Computed values

1. Ruddlesden-Popper Ba2SnO4 in I4/mmm, Y substituting for Ba, 1 in 10: rev-vdW-DF2 computed widest gap near the Fermi level 2.011 eV, computed gap between filled and empty levels 0.000 eV
2. TiPd<sub>2</sub>Sn, (110) film, about 9 Å thick, with Pt for the outermost Pd: HSE06 computed band gap 0.00 eV
3. akimotoite (MgSiO3) in R-3, Cu substituting for Si, 1 in 8: PBEsol net spin moment of the cell 1 μB, largest spin moment on one atom 0.441 μB
4. (001) InNiO<sub>3</sub> surface in Pnma, 10.2 Å film: r2SCAN+rVV10 surface energy 1.76 J/m2
5. ScZn<sub>2</sub>Ga<sub>2</sub> in I4/mmm: r2SCAN lattice constant a 3.935 Å, lattice constant c 10.86 Å, density 6.227 g/cm³, mean distance to the nearest neighbour 2.544 Å, shortest distance between two atoms 2.353 Å
6. (11-20) TaNbN<sub>2</sub> surface in P-6m2, 5.9 Å film: r2SCAN density of states within about 0.2 eV of the Fermi level 0.583 states/eV per atom
7. IrBiO<sub>4</sub> in P2<sub>1</sub>/c: r2SCAN computed band gap 0.00 eV
8. SnZnS<sub>2</sub> in Cm: HSE06+D3 (remark: doubtful: the k-points may have missed a band edge, or a crossing of bands) computed band gap 2.37 eV
9. (110) MgZrZn<sub>2</sub> surface in Fm-3m, 11.5 Å film: PET-MAD-S 1.6 (machine-learned potential) surface energy 1.26 J/m2
10. Ca<sub>3</sub>Ag<sub>4</sub>Al<sub>7</sub> in P-1, neutral Ag-site vacancy (9-fold site), 28-atom cell, from the pure elements: SevenNet-0 (machine-learned potential) formation energy 1.04 eV
11. LiSnBr<sub>3</sub> in R3c: GW (G₀W₀@r2SCAN) computed widest gap near the Fermi level 4.693 eV, computed gap between filled and empty levels 4.693 eV
12. Cu<sub>10</sub>Zn<sub>8</sub>InSn in I4/mmm: r2SCAN formation energy -0.04 eV/atom
13. (010) Nb<sub>5</sub>Te surface in Cmmm, 6.9 Å film: r2SCAN+SOC (remark: doubtful: it includes the strain energy of another functional's geometry) surface energy 2.91 J/m2
14. Ti<sub>3</sub>Rh<sub>2</sub>In<sub>3</sub> in P-62m, Ta-for-Ti substitution, 1 in 9: vdW-DF-cx (remark: doubtful: it includes the strain energy of another functional's geometry) substitution energy 1.00 eV
15. CaZn3Ga in I4mm, Li substituting for Ga, 1 in 5: LDA (remark: doubtful: it includes the strain energy of another functional's geometry) substitution energy 1.09 eV
16. Ru<sub>7</sub>Ge<sub>2</sub>Si<sub>5</sub> in P4/mmm: LDA (VWN) density of states within about 0.4 eV of the Fermi level 0.186 states/eV per atom